We ran LDA on triclinic InGa<sub>3</sub>Al<sub>4</sub>Sb<sub>4</sub>As<sub>4</sub> (P1) (remark: doubtful: it includes the strain energy of another functional's geometry) and found that its ΔE<sub>mix</sub> vs. C2 InGa<sub>3</sub>Al<sub>4</sub>As<sub>8</sub> and C2 InGa<sub>3</sub>Al<sub>4</sub>Sb<sub>8</sub> is 30.30 meV atom⁻¹.